Simulation summary

Q: What does transition-state theory on rev-vdW-DF2//r²SCAN+rVV10 give for the reaction Ge2H6(g) → GeH3* + GeH3* (dissociative adsorption; the two halves go to facing atoms of two dimer rows) at whichever two nearby dimer atoms give the lowest path (bare Si and bare Si) on clean Si(001)-(2×1) surface, εxx = εyy = −3.0% (in-plane supercell area 2.22 nm²) (remark: r2SCAN+rVV10 missed its lab check on barriers; a state with two lone dangling bonds may have a lower, spin-polarized form)?
A: The log10(k/s⁻¹) from the adsorbed state at 800 °C is 9.4 and the log10(k/s⁻¹) from the adsorbed state at 1000 °C is 9.9.

Task: estimate the transition-state theory on r²SCAN+rVV10 result for the reaction O-H* + O-ZnMe* → (O)2Zn* + CH4 (later ligand exchange; following O-H* + ZnMe2 → O-ZnMe* + CH4; the grafted Zn is bonded to one O of the surface) on amorphous SiO₂ with 4.1 OH groups per square nanometer (in-plane supercell area 1.45 nm²) (remark: this method missed its lab check on barriers; may be largely strain; one patch of a glass that a learned potential made).
Answer: log10 of k in 1/s for the activated step at a temperature of 100 °C -2.9, log10 of k in 1/s for the activated step at a temperature of 200 °C 0.2, log10 of k in 1/s for the activated step at a temperature of 300 °C 2.3 and log10 of k in 1/s for the activated step at a temperature of 400 °C 3.7

Q: What does transition-state theory on r²SCAN+rVV10 give for the etch step (*Ge)2(*SiH)GeH + HF(g) + H2O(g) → (*Ge)2(*SiH)GeF + H2(g) + H2O(g) (HF replacing H, with H2O as the proton's relay) on Si₀.₅Ge₀.₅(100)-(2×1) with its dimer atoms each bearing one H (1.22 nm² slab cell) (remark: this method missed its lab check on barriers; one random arrangement of the alloy)?
A: The log10(k/s⁻¹) from the adsorbed state at 25 °C is -10.4, the log10(k/s⁻¹) from the adsorbed state at 250 °C is -0.6 and the log10(k/s⁻¹) from the adsorbed state at 600 °C is 4.7.